K5Cl4I in R-3m (at 4 GPa) was studied in WC, where its calculated minimum direct band gap equals 3.917 eV.

Within MACE-MPA-0 (machine-learned potential), Fe7Co intermetallic in P2/m, no. 10 (-2% uniaxial strain along [010]) is found to have a mean atomic volume of 12 Å³ per atom.

lead zirconate in Amm2, no. 38 (+0.75% uniaxial strain along [010]) was studied in GLLB-SC, where its calculated VBM–CBM gap equals 4.8 eV.

Within DFT-r2SCAN, rock salt tin monosulfide is found to have an isotropic aggregate V_P of 4.494 km s⁻¹, a transverse acoustic velocity v_T in polycrystalline form of 2.555 km s⁻¹ and a Θ_D (elastic) of 291.1 K. When SnS (Pnma) is measured, the longitudinal speed of sound is 3715 m/s (ultrasonic pulse echo) and the transverse speed of sound is 1701 m/s, or 1.701 km/s (ultrasonic pulse echo). When SnS (phase not stated) is measured, the Debye temperature is 270 K (80 K).

barium hydride fluoride in F-43m, no. 216 was studied in DFT (LDA) (remark: without LO-TO splitting), where its highest optical phonon frequency at Γ equals 781 1/cm.

Within PBEsol+D3, PbGeO3 in Pm-3m (-1% uniaxial strain along [001]) is found to have a strain energy of 0.876 meV atom⁻¹ and a uniaxial stress (tension positive) of -2.417 GPa.

ordered Ga1.5Al0.5O3 in R3, no. 146 (+1.5% uniaxial strain along [0001]) was studied in DFT-PBEsol, where its cell parameter a equals 4.932 Å, its cell parameter along the c axis equals 13.54 Å, its mass per unit volume equals 5.800 g cm⁻³, its mean NN distance equals 1.911 Å, its shortest O nearest-neighbour distance equals 1.886 Å and its longest center-to-vertex distance in the O coordination polyhedron equals 2.107 Å.

ordered Na0.5Li0.5Se in P63/mmc, no. 194 was studied in SevenNet-l3i5 (machine-learned potential), where its E_f equals -0.8 eV atom⁻¹.